Simulation summary

Formula & Space group & Method & Remark & Result \\
\hline
germanium (111) functionalized with a 2:1 mixed monolayer of hydrogen and CF$_{3}$ & - & VASP (PBE) & - & grafting energy 0.194 eV per site; ionisation potential 5.20 eV \\
AgBaSF & Cmme & HSE06 & - & calculated least direct gap 3.17 eV \\
LiMgBe3N3 & R-3m & r²SCAN & - & net magnetic moment 0.00 μB per atom \\
CuPtCo$_{2}$ & R$\bar{3}$m & r²SCAN & the magnetic order is undecided & net magnetic moment 1.02 μB per atom \\